[optB88-vdW//rev-vdW-DF2] MoO₂(acac)2* to MoO(acac)2* + O* conversion on the (110) surface of molybdenum precovered with 4.6 hydrogen atoms per nm², 1.75 nm² cell, acac: acetylacetonate (remark: the same calculation in rev-vdW-DF2 missed its lab check on clean surfaces' barriers; it binds differently on the clean surface): energy of the transition state less that on the clean surface, both relative to the gas = 0.07 eV
[RPBE//rev-vdW-DF2] surface reaction HCOOH* → HCOO* + H* over Ru(101̄5) at a Me-amd coverage of 2.4 per nm², 1.69 nm² cell, Me-amd: N,N'-dimethylacetamidinate (remark: the clean surface's cell may differ in width): energy of the transition state less that on the clean surface, both relative to the gas = 0.57 eV